First-principles data

formula  symmetry  system  method  remark  result
RbNaPtF₆  P312, trigonal  neutral hydrogen interstitial defect, 27-atom cell  DFT (r2SCAN)  -  net spin moment of the cell 1 μB; largest spin moment on one atom 0.637 μB
wakefieldite (YVO₄)  -  vanadium-site platinum, 16.7% Pt  LDA+U  -  net spin moment of the cell 1 μB; largest spin moment on one atom 0.430 μB
BaCu₃O₄  Cmmm, orthorhombic  copper-site selenium (site 2 of 2), 1 in 12  vdW-DF-cx  -  net spin moment of the cell 0.910 μB; largest spin moment on one atom 0.372 μB
Ca₃MnN₃  Cmcm, orthorhombic  nitrogen-site carbon (5-fold site), 1 in 12  DFT-PBEsol  -  net spin moment of the cell 0.997 μB; largest spin moment on one atom 1.362 μB
NiTiO₃  R3c, rhombohedral  nickel-site antimony, 1 in 8  DFT-PBEsol  not the ground state  net spin moment of the cell 13 μB; largest spin moment on one atom 1.463 μB
MgCdZn₈Te₁₀  P1, triclinic  neutral zinc vacancy (site 2 of 8), 40-atom cell  DFT-PBEsol  doubtful: the moment doesn't fit the electron count, so bands are partly filled on this k-mesh  net spin moment of the cell 1.181 μB; largest spin moment on one atom 0.116 μB
Ga₂GeO₅  Pnnm, orthorhombic  germanium-site niobium, 1 in 4  r²SCAN+rVV10  -  net spin moment of the cell 0.944 μB
RbSc₅Te₈  C2/m, monoclinic  neutral tellurium vacancy (site 2 of 4), 28-atom cell  DFT (r2SCAN)  doubtful: the moment doesn't fit the electron count, so bands are partly filled on this k-mesh  net spin moment of the cell 1.559 μB; largest spin moment on one atom 0.188 μB
Al₆Ge₅  R3̄c, rhombohedral  aluminum-site chromium, 1 in 24  PBE0  -  net spin moment of the cell 3 μB; largest spin moment on one atom 3.748 μB
HfGe4SiN8  R3m  neutral Ge vacancy (4-fold site), 28-atom cell  TASK  doubtful  net spin moment of the cell 4 μB
M-type GdTaO₄  C2/c, monoclinic  tantalum-site potassium, 1 in 8  DFT (r2SCAN)  -  net spin moment of the cell 52 μB; largest spin moment on one atom 6.933 μB
HfZrInAl  P4mm, tetragonal  aluminum-site iron, 1 in 8  DFT (r2SCAN)  doubtful  net spin moment of the cell 0.157 μB